* B3AsSe6 (space group Pa-3), gap: HSE06, wavelength: 405, thickness: 500: r²SCAN with independent particles and HSE06's gap, at 405 nm n at 405 nm (for ħω < direct E_g) 2.63, Δn at 405 nm (for hν < direct E_g) 0.000